Calculated properties

Task: estimate the r²SCAN+U result for MnB2O4 [C2/c] (at 300 K).
Answer: 50% thermal conductivity accumulation frequency at 100 nm grain size 165 cm^-1 and 90% thermal conductivity accumulation frequency at 100 nm grain size 585 cm^-1

Q: What does r2SCAN give for double perovskite YbSr2SbO6 (absolute temperature 300 K)?
A: The 50% thermal conductivity accumulation frequency at 100 nm grain size is 71 cm^-1 and the 90% thermal conductivity accumulation frequency at 100 nm grain size is 189 cm^-1.

Q: What does r²SCAN+rVV10 give for AuCsS3 [C2/c] (absolute temperature 300 K)?
A: The 50% thermal conductivity accumulation frequency at 100 nm grain size is 32 cm^-1 and the 90% thermal conductivity accumulation frequency at 100 nm grain size is 109 cm^-1.

Task: estimate the r2SCAN result for Zn2Ca2P3 [C2/m] (absolute temperature 600 K).
Answer: 50% thermal conductivity accumulation frequency at 100 nm grain size 63 cm^-1 and 90% thermal conductivity accumulation frequency at 100 nm grain size 174 cm^-1

Q: What does r2SCAN give for ordered Hf0.875Ti0.125O2 [P-1] (absolute temperature 600 K)?
A: The 50% thermal conductivity accumulation frequency at 100 nm grain size is 69 cm^-1 and the 90% thermal conductivity accumulation frequency at 100 nm grain size is 351 cm^-1.

Q: What does r2SCAN give for zircon-type TbPO4 (absolute temperature 300 K)?
A: The 50% thermal conductivity accumulation frequency at 100 nm grain size is 87 cm^-1 and the 90% thermal conductivity accumulation frequency at 100 nm grain size is 193 cm^-1.

Q: What does r2SCAN give for SnCrCuS4 [Imma] (absolute temperature 600 K)?
A: The 50% thermal conductivity accumulation frequency at 100 nm grain size is 54 cm^-1 and the 90% thermal conductivity accumulation frequency at 100 nm grain size is 143 cm^-1.

Q: What does r²SCAN+rVV10 give for In5AgS8 [P-42m] (absolute temperature 600 K)?
A: The 50% thermal conductivity accumulation frequency at 100 nm grain size is 49 cm^-1 and the 90% thermal conductivity accumulation frequency at 100 nm grain size is 96 cm^-1.